Computed values

compound	space group	case	functional	remark	result
BaSnO₃ with the perovskite structure	-	film orientation: (001), biaxial strain: -3%, SG: I4/mcm	GGA-PBEsol	not checked against measurements	E(strained) − E(stress-free) 111.2 meV per formula unit; mean in-plane stress (positive for tension) -8.9 GPa
amorphous multicomponent oxide with In, Ga and Zn cations in a mole ratio of 10:1:1	-	O atom (bonded to 4 In at 2.09 to 2.29 Å), defect-free quenched configuration #4	LAK on r2SCAN geometries	such values missed their lab check; a learned potential made the glass	¹⁷O C_Q 1.99 MHz
two-atom system of uncharged Ru and Ba in free space	-	lowest-lying state found, measured from the free-atom dissociation limit	scalar-relativistic ωB97M-V	not checked against measurements	interatomic potential at 0.35 Å 9057.6 eV; interatomic potential at 0.4 Å 6264.0 eV; interatomic potential at 0.45 Å 4523.4 eV; interatomic potential at 0.5 Å 3350.4 eV; interatomic potential at 0.6 Å 1895.6 eV; interatomic potential at 0.7 Å 1095.1 eV
reactant complex of the gas-phase abstraction Ru(cymene)(chd) + H → Ru(cyclo[C(CH(CH2)(CH3))CHCHC(CH3)CHCH])(chd) + H2	-	doublet; chd: 1,3-cyclohexadiene, cymene: p-cymene	PBE0-D3(BJ)//ωB97X-D3(BJ)	not checked against measurements	enthalpy minus the summed enthalpies of the isolated reactants, all at 298 K -76.8 kJ mol⁻¹
monoclinic ZrO₂	P2₁/c	Hᵢ–Hᵢ center, energetically preferred configuration in each charge state	HSE	the pair may not be bound; not checked against measurements	formation energy change ΔE_form at the VBM for defect charge +2 and a -1.5% hydrostatic change in cell volume 12 meV; formation energy change ΔE_form at the VBM for defect charge +2 and a +1.5% hydrostatic change in cell volume -65 meV; formation enthalpy change of the defect in charge state +2 with -2% equibiaxial strain in the (001) plane, Fermi energy at the valence-band edge 84 meV; formation enthalpy change of the defect in charge state +2 with +2% equibiaxial strain in the (001) plane, Fermi energy at the valence-band edge -146 meV; ΔEf (q = +2, EF = E_VBM) at -1% strain under uniaxial stress along [100] -50 meV; ΔEf (q = +2, EF = E_VBM) at +1% strain under uniaxial stress along [100] 34 meV
LiGe	I41/amd	r2SCAN structure	r2SCAN + Boltzmann transport with a constant relaxation time	this method missed its lab check on Hall coefficients for a constant mean free path	weak-field ordinary Hall coefficient at 295 K with the magnetic field along the a axis 7.66 ×10⁻¹⁰ m³/C; 295 K low-field ordinary Hall coefficient (B along c, electrons negative, holes positive) 2.54 ×10⁻¹⁰ m³/C; ordinary ⟨RH⟩ (295 K, B → 0, orientation average) 5.96 ×10⁻¹⁰ m³/C
bare, unpassivated (001) surface of the C54 polymorph of TiSi₂	-	C atom (bonded to H and 2 C; 3.0 Å above the adsorbate-free surface's top heavy atom) of intact adsorbed pyridine, at a coverage of 0.64/nm²	r2SCAN on r2SCAN+rVV10 geometries	the thin slab distorts; the surface is metastable, as it has a lower form	Bader charge on C in the ground state -0.01 e; final-state Bader charge of C, including the core-hole charge -1.27 e; adsorbate's uptake of Bader electrons in response to core ionisation (overstates the charge transfer) 0.96
Mo-terminated A15 Mo3Al(001) / 8.2 O atoms per nm² / AlMo2-terminated A15 Mo3Al(001) junction	-	bottom-to-top order, close-packed directions parallel	r2SCAN + Landauer transport	this method missed its lab check on sharp joins of pure metals; an idealized interface; it has moments that may be an artifact; a lower structure may exist	resistance-area product 2.91 fΩ m²; ⟨R⟩, average electron reflection probability 62.1 %; conductance per area from the Landauer formula 0.2137 ×10¹⁵ S/m²
gaseous CH3CH2SSiH2NHSiH2NH2	-	-	ωB97X-D3(BJ)	-	net dipole moment 1.33 D
NiSi₂(331)	-	CaF2 type, unreconstructed, vicinal of (111), intact Si-Ni-Si terrace layer, lowest-energy edge (PBEsol, midpoint μ), min. CN = 6 at Ni, stoichiometric	r2SCAN+rVV10 on rescaled PBEsol geometries	not checked against measurements	WF 4.82 eV
amorphous indium-zinc oxide (1:2 In:Zn)	-	O atom (bonded to 2 In and 2 Zn at 2.04 to 2.26 Å), defect-free quenched configuration #2	LAK on r2SCAN geometries	such values missed their lab check; a learned potential made the glass	¹⁷O C_Q -2.06 MHz
amorphous In₂O₃	-	O atom (neighbours In at 2.01 Å (which has 5 O), In at 2.06 Å (5 O), In at 2.12 Å (6 O); 2.94 Å from the defect) at an O vacancy (charge +2; the missing O was bonded to 4 In; nearest metals In at 2.5 Å, In at 2.6 Å, In at 2.6 Å, In at 2.8 Å and In at 3.3 Å), broadening = 1 eV, energy calibrated to expt. ZnO peak	LAK with a full core hole on r2SCAN geometries	such values missed their lab check; a learned potential made the glass	O K-edge absorption onset at a cross section of 0.25 Mb 531.32 eV; center of gravity of the O K-edge absorption from 528 to 548 eV 538.44 eV; E_peak (O K-edge XAS, peak 1 of 4) 533.6 eV; absorption peak position E_peak at the O K edge (peak 2 of 4) 537.3 eV; photon energy at the 3rd of 4 O K-edge absorption maxima 539.9 eV; photon energy of the 4th of 4 absorption maxima at the oxygen K edge 547.4 eV
SrTiO₃ with the perovskite structure	-	(110) film at +0.5% biaxial strain, space group Cc, pseudocubic axes a ≤ b, single domain at 0 K and fixed strain	DFT-LDA	the same calculation in r2SCAN+rVV10 missed its lab check; functionals disagree on how polar it is; seems to include a switch that may be irreversible; the cell is polar, so this may be a frozen ferroelectric's response; its symmetry isn't settled; omits the quantum motion that keeps real SrTiO3 non-polar	secant permittivity along the film normal between ±1 MV/cm 244; induced out-of-plane polarisation at a field of 1 MV/cm, in the stiffer sense 19.14 μC/cm2; out-of-plane energy storage density at 1 MV/cm (stiffer polarity) 5.74 J/cm³
AlCl₃/TaC(100), clean surface	-	not dissociated, surface concentration 0.78E14 cm-2	r2SCAN+rVV10	this method missed its lab check; counts from the monomer, though the vapour can be largely dimers	adsorbate binding energy Eb (more negative = stronger binding) -2.98 eV
zircon-type HfSiO₄	-	As_Hf defect	r²SCAN	-	dNN(As–O) at q = +1 1.91 angstrom; As displacement from the ideal lattice site, charge state +1 0.28 angstrom; dNN(As–O) at q = 0 1.93 angstrom; As displacement from the ideal lattice site, charge state 0 0.33 angstrom; dNN(As–O) at q = -2 2.16 angstrom; As displacement from the ideal lattice site, charge state -2 0.01 angstrom
perovskite SrTiO3 with 4 Ba for Sr in 8 formula units	-	one quasi-random cell, (001) film at +3% biaxial strain, space group Ama2, pseudocubic axes a ≤ b	DFT-LDA	not checked against measurements; for one orientation of the dopants; omits the quantum motion that keeps real SrTiO3 non-polar; includes local shifts around the defects	mean Ti polar displacement along the a axis 0.148 angstrom; average b-axis polar displacement of titanium atoms 0.148 angstrom; polar displacement parallel to c averaged over titanium sites 0.000 angstrom